Formula & Space group & System & Functional & Remark & Result \\
\hline
BiCaS$_{2}$F(112) surface & #129 & CaS-terminated, with Bi beneath, from the bulk band edges & HSE06 & - & ionization potential (IP) 4.85 eV \\
BaB$_{2}$Se$_{4}$ & #66 & vacancy on the Se sublattice, 8k site at (0.25, 0.25, 0.14), growth conditions most favorable to the defect & r2SCAN+rVV10 with HSE06 band edges & further charges may be stable & defect formation energy at mid-gap 3.08 eV \\